First-principles data

| crystal | symmetry | case | theory | remark | result |
|---|---|---|---|---|---|
| surface-hydroxylated m-ZrO2(-111) (4.5 OH_br/nm²) | - | Hf atom (in C7H12HfNO; bonded to O, N and 5 C, and to 2 O of the surface) of the adsorbed product of the step O-Hf(C5H5)(NMe2)2* + H2O → O-Hf(C5H5)(NMe2)(OH)* + HNMe2 (earlier: HfCp(NMe2)3 binds at O-H and loses NMe2 as HNMe2), adsorbate coverage of 0.75 per nm² | r2SCAN ΔSCF on r2SCAN+rVV10 geometries | its lab check passed, but had no case like this; its calibration, in a metal, may not carry over; the product may have lower forms; less sure for a transition metal in a compound | core-level Hf 4f7/2 binding energy (from the vacuum level of the adsorbate-free surface, calibrated to one measured line) 20.80 eV |
| the reaction cyclo[C(C(CH2)(CH3))CHCHC(CH3)CHCH]* + O* → cyclo[C(C(CH2)2)CHCHC(CH3)CHCH]* + OH* on Ru(10-15) | - | - | rev-vdW-DF2 | this method missed its lab check | activation barrier from the separately adsorbed reactants 1.49 eV |
| clean (010)-oriented NiSi surface (Pnma convention, b shorter than a and c) | - | surface Si atom (bonded to 4 Ni and Si, and to F of the adsorbate; 0.2 Å above the adsorbate-free surface's top heavy atom) beside reacted SiF2 (split into FSi (on Ni and Si) and F (on Si)), adsorbate coverage of 0.89 per nm² | r2SCAN ΔSCF on r2SCAN+rVV10 geometries | its lab check passed, but had no case like this; the thin slab distorts; the surface is metastable, as it has a lower form; other products may be lower | core-level Si 2p3/2 binding energy (from the Fermi level, calibrated to one measured line) 100.15 eV; core-level Si 2p3/2 binding-energy shift (relative to the substrate's own line) 0.59 eV; initial-state part of the Si 2p3/2 shift (relative to the substrate's own line) 0.32 eV; final-state (screening) part of the Si 2p3/2 shift (relative to the substrate's own line) 0.27 eV |
| thermal ALD of IrSi on Si-terminated IrSi(011) (axes b < a < c) from IrCl3, then Si2H6 | - | doses: 10 Pa for 2 s then 100 Pa for 10 s, with 5 s purges | a mean-field microkinetic model on optB88-vdW//rev-vdW-DF2 (worse than guessing on published processes) | this model missed its lab check; growth from the precursor alone may be false; some by-products' volatility is assumed; saturation is unsure, as dense layers rebuild the surface; self-limited growth, off the film's composition; the amount may depend on the film's assumed reach | net Ir growth per cycle (200 °C) 10 atoms/nm²; net Si growth per cycle (200 °C) 17 atoms/nm² |
| a-Al2O3/a-Si3N4 interface with a nearby nitrogen vacancy | - | 0.2 Å deep in the a-Si3N4 layer measured from interface 2, bonded to 2 Al and 2 Si | HSE06 | one site in one model; this method missed its lab check | vertical level above valence band of amorphous Si3N4 (charge 0 to -1) 3.31 eV; relaxation energy after the vertical transition (charge 0 to -1) 1.09 eV; vertical level above valence band of amorphous Si3N4 (charge -1 to 0) 1.18 eV; relaxation energy after the vertical transition (charge -1 to 0) 1.04 eV; mass-weighted displacement ΔQ between the charge states (0/-1) 2.1 amu^½ Å |
| amorphous In-Ga-Zn oxide (In:Ga:Zn = 1:3:6) | - | In atom (bonded to 6 O; 3.93 Å from the defect) at an O vacancy (charge +2; the missing O was bonded to 1 Ga and 3 Zn; nearest metals Zn at 2.1 Å, Ga at 2.3 Å, Zn at 2.5 Å, Zn at 2.6 Å and Zn at 3.1 Å) | r2SCAN | not checked against measurements; a learned potential made the glass; includes a lasting rearrangement of the glass; without the cell's charged background, about 0.2 eV higher per unit of positive charge; with the core hole its sign may differ | initial-state In 1s binding-energy shift (relative to its element's mean in the defect-free film) -0.42 eV; initial-state In 1s binding-energy shift (relative to the same atom without the defect) -0.23 eV |
| Ti2AlC | P63/mmc | Si migration by the vacancy mechanism, on Al's site, paired with a vacancy of Al | optB86b-vdW on r2SCAN geometries | not checked against measurements; activation energies built on it missed their lab check | migration barrier (within the (001) plane) 0.85 eV; top of the highest hop in which the guest moves (above the lowest guest-vacancy pair) 0.72 eV |
| surface-fluorinated bixbyite In2O3(111) (F coverage: 3.4 atoms/nm²) | - | ligand transfer F* + Al(CH3)3 → CH3* + AlF(CH3)2, which hands CH3 to a top In atom (originally bonded to 3 O and 3 F), 1.78 nm^2 surface supercell | r2SCAN+rVV10 | this method missed its lab check on barriers; a higher saddle may lie on the way | activation barrier (from the adsorbed state) 1.13 eV; transition-state energy (relative to the separated reactants) -0.65 eV; reverse barrier (from the adsorbed products) 1.99 eV; overall barrier (largest rise from any state to a later one, desorption included) 2.55 eV |
| perovskite SrTiO3 with 1 Hf for Ti in 4 formula units | - | (001) film at +3% biaxial strain, space group P2, pseudocubic axes a ≤ b | r2SCAN+rVV10 | not checked against measurements; for one orientation of the dopants; the cell is polar, so this may be a frozen ferroelectric's response; omits the quantum motion that keeps real SrTiO3 non-polar; includes local shifts around the defects | ionic polarization from formal charges 24.7 μC/cm² |
| Sn_2 cluster on the clean TiN(100) surface | - | best structure from the search, no reaction with the substrate | PBEsol | the same calculation in r2SCAN+rVV10 missed its lab check; the program warned about an electronic state | binding energy per atom against free atoms (positive if bound) 3.29 eV |
| the aqueous conversion of [Cu(C3H5NO2S)(H2O)]⁻ (distorted T-shaped, singlet, ligand bound by 1 amine N and 1 thiol S) to [Cu(C3H6NO2S)(OH)]⁻ (linear, singlet, ligand bound by 1 thiol S, protonated at amine N) | - | balanced by liquid water; ligand, in any protonation state: L-cysteinate | ωB97M-V/SMD//B3LYP-D4 with no outer waters | not checked against measurements | standard Gibbs energy change at 25 °C 3.4 kJ/mol |
| aqueous [Hf(C3H2O4)2(H2O)3] | - | distorted pentagonal bipyramidal, singlet, ligand bound by 4 carboxyl O; ligand, in any protonation state: malonate | ωB97M-V/SMD//B3LYP-D4 with no outer waters | - | lowest Wiberg bond order from Hf to the ligand's carboxyl O 0.53; highest Wiberg bond order from Hf to the ligand's carboxyl O 0.64; lowest Wiberg bond order from Hf to water 0.37; highest Wiberg bond order from Hf to water 0.38 |
| amorphous InGaZnO4 of low density (5.24 g/cm³) | - | Zn atom (bonded to 4 O; 3.79 Å from the defect) at an O vacancy holding one H (charge +1; as H on metal; the missing O was bonded to 1 In, 2 Ga and 1 Zn; nearest metals Ga at 2.0 Å, Ga at 2.0 Å, Zn at 2.1 Å, In at 2.4 Å and Zn at 3.7 Å) | HSE06 on r2SCAN geometries | such values missed their lab check; a learned potential made the glass; the structure isn't a minimum in HSE06 | quadrupole coupling C_Q of ⁶⁷Zn 27.6 MHz |
| the reactant complex of the gas-phase oxidative addition MoI4 + NH3 → MoH(NH2)I4 | - | triplet | PBE0-D3(BJ)//ωB97X-D3(BJ) | not checked against measurements | enthalpy at 298 K relative to the separated reactants -93.9 kJ/mol |
| solution-phase Si-Si bond oxidation of SiH(SiH3)2-SiH3 (Si cluster model, oxidizer: HOCl, solvent: water) | - | oxidation by a one-step mechanism, 1 mol dm⁻³ etchant, 3 explicit water molecules added | LC-ωPBE-D3(BJ)/SMD//B3LYP-D4 | this method missed its lab check | Gibbs energy barrier at 25 °C (largest rise from the reactants or any minimum reached first) 123.7 kJ/mol; log10 of the Eyring rate per bond in s⁻¹ (25 °C, 1 mol/L of etchant) -8.9 |
| HN(CH3)2* on Ni(111) | - | - | optB88-vdW//rev-vdW-DF2 | the same calculation in rev-vdW-DF2 missed its lab check on binding energies | harmonic free energy of adsorption at 10 Pa (200 °C) 0.05 eV; harmonic free energy of adsorption at 10 Pa (300 °C) 0.30 eV; harmonic free energy of adsorption at 10 Pa (400 °C) 0.56 eV |